{"formula": "Co2NbV", "sg": "P4/mmm", "xc": "GGA-PBEsol", "cell parameter a [Å]": 2.778, "length of lattice vector c [Å]": 6.503, "ρ_calc [g/cc]": 8.659, "avg. NN distance rNN [Å]": 2.472, "minimum nearest-neighbour distance [Å]": 2.386}
{"formula": "dicopper telluride", "sg": "Cmcm", "experiment": "Cu2Te (phase not stated): density 7.27 g/cm³", "xc": "r²SCAN+D3(BJ)", "cell parameter a [Å]": 4.073, "b [Å]": 14.22, "length of lattice vector c [Å]": 3.955, "ρ_calc [g/cc]": 7.385, "avg. NN distance rNN [Å]": 2.502, "average interlayer distance d [Å]": 7.110}
{"formula": "Co2HfSi2", "sg": "I4/mmm", "case": "Ga substituting for Co, 1 in 10", "xc": "r²SCAN", "cell parameter a [Å]": 3.707, "length of lattice vector c [Å]": 9.672, "average nearest-neighbor distance at the 4-coordinate dopant site [Å]": 2.368, "change in average atomic volume [%]": 1.718}
{"formula": "Al12RhRu", "sg": "Amm2", "xc": "GGA-PBEsol", "cell parameter a [Å]": 8.950, "b [Å]": 7.426, "length of lattice vector c [Å]": 6.550}
{"formula": "Heusler Co2MnGa", "sg": "Fm-3m", "case": "Ni substituting for Co, 1 in 16", "xc": "r²SCAN", "cell parameter a [Å]": 5.684, "average nearest-neighbor distance at the 8-coordinate dopant site [Å]": 2.478, "change in average atomic volume [%]": 0.325}
{"formula": "Mg6ZnGa2", "sg": "P-62m", "xc": "r²SCAN", "cell parameter a [Å]": 7.823, "length of lattice vector c [Å]": 3.301, "ρ_calc [g/cc]": 3.328, "avg. NN distance rNN [Å]": 2.832, "average nearest-neighbor distance around Ga (CN = 11) [Å]": 2.987}
{"formula": "BCaSi", "sg": "P-6m2", "xc": "r²SCAN", "cell parameter a [Å]": 3.550, "length of lattice vector c [Å]": 4.362}
{"formula": "stannite CZGeS", "case": "Co on the Zn site, 1 of 4 replaced", "xc": "r²SCAN", "cell parameter a [Å]": 5.273, "length of lattice vector c [Å]": 10.60, "average nearest-neighbor distance at the 4-coordinate dopant site [Å]": 2.299, "change in average atomic volume [%]": -0.563}
{"formula": "zinc-blende CdS", "sg": "F-43m", "case": "As substituting for Cd, 1 in 16", "xc": "r²SCAN", "cell parameter a [Å]": 5.906, "average nearest-neighbor distance at the 4-coordinate dopant site [Å]": 2.534, "change in average atomic volume [%]": 0.963}
{"formula": "Al2Ga4N3P3", "sg": "R3", "xc": "r²SCAN", "cell parameter a [Å]": 6.031, "length of lattice vector c [Å]": 17.45, "ρ_calc [g/cc]": 4.240, "avg. NN distance rNN [Å]": 2.065, "average nearest-neighbor distance around P (CN = 4) [Å]": 2.272}
{"formula": "W3MoS4Se2Te2", "sg": "P3m1", "xc": "r²SCAN+D3(BJ)", "cell parameter a [Å]": 3.283, "length of lattice vector c [Å]": 26.02}
{"formula": "Mg5Pd6Sn", "sg": "P2/m", "case": "Au substituting for Pd (next to 7 Mg, 6 Pd and 1 Sn), 1 in 12", "xc": "r²SCAN", "cell parameter a [Å]": 4.545, "b [Å]": 6.292, "length of lattice vector c [Å]": 7.152, "average nearest-neighbor distance at the 14-coordinate dopant site [Å]": 2.964, "change in average atomic volume [%]": 0.996}
{"formula": "lanthanum sesquioxide", "sg": "R-3c", "case": "N on the O site, 1 of 18 replaced", "xc": "HSE", "cell parameter a [Å]": 6.237, "length of lattice vector c [Å]": 15.76, "average nearest-neighbor distance at the 4-coordinate dopant site [Å]": 2.518, "change in average atomic volume [%]": 0.641}
{"formula": "Mg2ZrPt3", "sg": "P-3m1", "xc": "r²SCAN", "cell parameter a [Å]": 4.573, "length of lattice vector c [Å]": 11.14}
{"formula": "Pt4S10Sn", "sg": "P-1", "case": "Rh on the Pt site (site 2 of 2), 1 of 8 replaced", "xc": "r²SCAN+rVV10", "cell parameter a [Å]": 3.574, "b [Å]": 8.082, "length of lattice vector c [Å]": 10.83, "average nearest-neighbor distance at the 6-coordinate dopant site [Å]": 2.375, "change in average atomic volume [%]": -3.543}
{"formula": "fergusonite yttrium orthotantalate", "sg": "C2/c", "case": "Ru on the Ta site, 1 of 4 replaced", "xc": "r²SCAN", "cell parameter a [Å]": 6.896, "b [Å]": 10.93, "length of lattice vector c [Å]": 5.039, "average nearest-neighbor distance at the 4-coordinate dopant site [Å]": 1.903, "change in average atomic volume [%]": -0.525}
{"formula": "Al5P2As3", "sg": "Imm2", "xc": "r²SCAN", "cell parameter a [Å]": 3.956, "b [Å]": 19.79, "length of lattice vector c [Å]": 5.589, "ρ_calc [g/cc]": 3.201, "avg. NN distance rNN [Å]": 2.402, "average nearest-neighbor distance around Al (CN = 4) [Å]": 2.422}
{"formula": "AlCuNiZr", "sg": "F-43m", "case": "Ga on the Al site, 1 of 8 replaced", "xc": "r²SCAN", "cell parameter a [Å]": 6.136, "average nearest-neighbor distance at the 8-coordinate dopant site [Å]": 2.685, "change in average atomic volume [%]": -0.132}
{"formula": "θ-Al2Cu", "sg": "I4/mcm", "experiment": "a = 6.067, c = 4.877 Å (θ)", "xc": "r²SCAN", "cell parameter a [Å]": 6.014, "length of lattice vector c [Å]": 4.777}
{"formula": "CMo2Si2Y", "sg": "P4/mmm", "xc": "r²SCAN", "cell parameter a [Å]": 4.204, "length of lattice vector c [Å]": 5.284}
{"formula": "GaInTe3", "sg": "P21/c", "xc": "r²SCAN", "cell parameter a [Å]": 7.514, "b [Å]": 8.212, "length of lattice vector c [Å]": 13.45}
{"formula": "F6HgNaRb2", "sg": "Fm-3m", "case": "Cd on the Hg site, 1 of 4 replaced", "xc": "r²SCAN", "cell parameter a [Å]": 8.760, "average nearest-neighbor distance at the 6-coordinate dopant site [Å]": 2.179, "change in average atomic volume [%]": -0.560}
{"formula": "Ge5Si", "sg": "P31m", "case": "Al on the Si site, 1 of 6 replaced", "xc": "r²SCAN", "cell parameter a [Å]": 6.880, "length of lattice vector c [Å]": 6.557, "average nearest-neighbor distance at the 4-coordinate dopant site [Å]": 2.451, "change in average atomic volume [%]": 0.590}
{"formula": "La2Ir4AsP3", "sg": "P-4m2", "case": "Pb substituting for As, 1 in 4", "xc": "r²SCAN", "cell parameter a [Å]": 4.225, "length of lattice vector c [Å]": 9.891, "average nearest-neighbor distance at the 4-coordinate dopant site [Å]": 2.594, "change in average atomic volume [%]": 1.529}
{"formula": "divanadium trisulfide", "sg": "P-1", "case": "Se on the S site (site 2 of 3), 1 of 18 replaced", "xc": "GGA-PBEsol", "cell parameter a [Å]": 5.579, "b [Å]": 5.621, "length of lattice vector c [Å]": 6.522, "average nearest-neighbor distance at the 4-coordinate dopant site [Å]": 2.522, "change in average atomic volume [%]": 0.815}
{"formula": "Cd6S2Se5Zn", "sg": "R3m", "case": "Ga on the Cd site (site 1 of 6), 1 of 24 replaced", "xc": "r²SCAN", "cell parameter a [Å]": 4.229, "length of lattice vector c [Å]": 72.90, "average nearest-neighbor distance at the 4-coordinate dopant site [Å]": 2.488, "change in average atomic volume [%]": -0.174}
{"formula": "InSbSe", "sg": "Cm", "xc": "r²SCAN+D3(BJ)", "cell parameter a [Å]": 15.98, "b [Å]": 4.066, "length of lattice vector c [Å]": 6.811}
{"formula": "triiron tetraoxide", "sg": "Amm2", "case": "Ca on the Fe site (site 1 of 2), 1 of 18 replaced", "xc": "r²SCAN", "cell parameter a [Å]": 9.815, "b [Å]": 2.836, "length of lattice vector c [Å]": 9.824, "average nearest-neighbor distance at the 6-coordinate dopant site [Å]": 2.280, "change in average atomic volume [%]": 1.643}
{"formula": "C3Ti2W2", "sg": "R3m", "case": "Nb on the Ti site (3-fold site), 1 of 8 replaced", "xc": "r²SCAN", "cell parameter a [Å]": 3.056, "length of lattice vector c [Å]": 29.63, "average nearest-neighbor distance at the 3-coordinate dopant site [Å]": 2.102, "change in average atomic volume [%]": 0.525}
{"formula": "scandium orthoaluminate perovskite", "sg": "Pnma", "case": "Li on the Sc site, 1 of 8 replaced", "xc": "r²SCAN", "cell parameter a [Å]": 5.246, "b [Å]": 7.132, "length of lattice vector c [Å]": 4.953, "average nearest-neighbor distance at the 8-coordinate dopant site [Å]": 2.340, "change in average atomic volume [%]": -0.174}
{"formula": "CuGaMg4", "sg": "C2/c", "xc": "r²SCAN", "cell parameter a [Å]": 7.957, "b [Å]": 12.24, "length of lattice vector c [Å]": 5.094}
{"formula": "AlIn2N3", "sg": "Cm", "case": "Si on the Al site (site 1 of 2), with 16.7% silicon", "xc": "r²SCAN", "cell parameter a [Å]": 12.36, "b [Å]": 3.370, "length of lattice vector c [Å]": 8.188, "average nearest-neighbor distance at the 4-coordinate dopant site [Å]": 1.820, "change in average atomic volume [%]": -0.103}